Crystal	Space group	System	Theory	Remark	Result
NbV2S6	R-3	-	DFT-LDA	-	magnetic moment 0.11 μB per atom
ordered Sc0.5Ga0.5N	P-3m1	with the lattice vectors of ScAlN2	GW (G₀W₀@HSE06)	-	computed band-gap energy 1.62 eV
PbO2	C2/m	+3% uniaxial strain along [010]	r²SCAN	-	lowest Γ-point phonon frequency excluding acoustic modes (imaginary reported as negative) 76.18 cm⁻¹
Pt2AuZn3	P4/mmm	-	r2SCAN+D3(BJ)-ATM	-	cell volume per atom 14.6 Å^3/atom
Cd3HgS3Te	R3m	-	LC-ωPBE	-	computed band-gap energy 5.89 eV
GaAl6As7	I-4m2	-	r²SCAN	-	E_f -0.61 eV/atom
Mg3RhGa2	Immm	-	MACE-MPA-0 (machine-learned potential)	doubtful: it relaxed to a cell whose proportions differ from the given one's by over 8%; without LO-TO splitting	highest Γ-point phonon frequency 271 cm⁻¹
CaLaPd2As2	C2/m	-	BEEF-vdW	-	cell volume per atom 22.6 Å^3/atom